formula & symmetry & theory & lattice energy (E$_{latt}$) [kJ mol⁻¹] \\
\hline
orthorhombic HCl & - & rev-vdW-DF2 & 27.8 \\
C$_{2}$F$_{6}$ & No. 12 & rev-vdW-DF2 & 28.5 \\